According to transition-state theory on rev-vdW-DF2//r²SCAN+rVV10 (no better than guessing on published processes), the initial uptake of bis(acetylacetonato)dicarbonylruthenium after the inhibitor aniline (100 Pa; a full layer wherever it stays) on bare Ru(0001) versus methylated amorphous SiO2 (a model of SiOCH), with 2.8 Si-CH3 and 1.4 OH per nm² (precursor pressure of 10 Pa) (remark: this method missed its lab check on sticking probabilities; first steps on ideal surfaces, not a film's selectivity; one patch of a glass that a learned potential made; the slab may have a lower form; this approach missed its lab check on selectivity; uptake on Ru(0001) may be too high; uptake on SiOCH is rough) has a log10 of the uptake rate ratio of Ru(0001) to SiOCH at 150 °C of 12.4 and a log10 of the uptake rate ratio of Ru(0001) to SiOCH at 250 °C of 11.2.